DFT results

| Formula | Space group | System | Method | Result |
|---|---|---|---|---|
| orthorhombic SiGe₂S₆ | Fdd2, orthorhombic | - | PBEsol | lattice constant a 11.04 Å; lattice constant b 22.06 Å; lattice constant c 7.958 Å; density 2.507 g/cm³; mean distance to the nearest neighbour 2.180 Å |
| orthorhombic MgCdHgS₃ (magnesium cadmium mercury sulfide) | Imm2, orthorhombic | - | PBEsol | lattice constant a 4.108 Å; lattice constant b 4.110 Å; lattice constant c 17.16 Å; density 4.968 g/cm³; mean distance to the nearest neighbour 2.488 Å; mean distance from S to its 4 nearest neighbours 2.504 Å |
| orthorhombic LuScTe₂BrCl | Pmm2, orthorhombic | - | HSE06+D3 | lattice constant a 4.010 Å; lattice constant b 5.904 Å; lattice constant c 8.095 Å; density 5.116 g/cm³; mean distance to the nearest neighbour 2.745 Å; shortest distance from Lu to its first shell of neighbours 2.753 Å |
| monoclinic intermetallic Fe₅Ir | C2/m, monoclinic | - | PBEsol | lattice constant a 9.083 Å; lattice constant b 2.841 Å; lattice constant c 5.732 Å; density 11.14 g/cm³; mean distance to the nearest neighbour 2.443 Å; β of the conventional cell 108.2 ° |
| tetragonal AcZn₂VN₄ (actinium zinc vanadium nitride) | I4̄2m, tetragonal | uniaxial strain ∥ [001]: +1% | r2SCAN | lattice constant a 5.354 Å; lattice constant c 7.422 Å; density 7.254 g/cm³; mean distance to the nearest neighbour 1.980 Å; shortest distance from Zn to its first shell of neighbours 2.089 Å; longest distance from Zn to its first shell of neighbours 2.089 Å |
| Cd2SeTe | Pmm2 | - | r2SCAN | lattice constant a 4.501 Å; lattice constant b 4.501 Å; lattice constant c 18.92 Å; density 5.609 g/cm³; mean distance to the nearest neighbour 2.726 Å |
| orthorhombic BaSr₂CaSe₄ (barium strontium calcium selenide) | Cmmm, orthorhombic | (010) plane strained biaxially by +1.5% | r2SCAN | lattice constant a 9.030 Å; lattice constant b 12.51 Å; lattice constant c 4.506 Å; density 4.364 g/cm³; mean distance to the nearest neighbour 3.088 Å; shortest distance from Sr to its first shell of neighbours 3.130 Å |
| tetragonal AlB₂N₂P | I4̄m2, tetragonal | pressurized to 20 GPa | r2SCAN | lattice constant a 2.901 Å; lattice constant c 12.33 Å; density 3.442 g/cm³; mean distance to the nearest neighbour 1.724 Å; shortest distance from P to its first shell of neighbours 1.864 Å; longest distance from P to its first shell of neighbours 1.864 Å |